Compound & Symmetry & Method & Result \\
\hline
monoclinic NaSr$_{2}$OsO$_{6}$ & No. 14 & r2SCAN & g(E$_{F}$) 0.20 per eV per atom \\
monoclinic Ni$_{8}$GaSi$_{2}$ & No. 12 & r2SCAN & resistivity–mean free path product along the worst axis 10.2 ×10⁻¹⁶ Ω m² \\
tetragonal Ag$_{4}$SbSe & No. 123 & r2SCAN & resistivity–mean free path product along the worst axis 105 ×10⁻¹⁶ Ω m² \\
orthorhombic La$_{2}$Au$_{3}$Ge$_{5}$ & No. 72 & r2SCAN & plasma frequency 4.24 eV; Fermi velocity v$_{F}$ (rms) 7.16 ×10⁵ m/s; ρλ 20.9 ×10⁻¹⁶ Ω m²; lowest Drude plasma frequency 2.80 eV; maximum plasma energy ħω_p 5.14 eV; resistivity–mean free path product along the best axis 14.0 ×10⁻¹⁶ Ω m² \\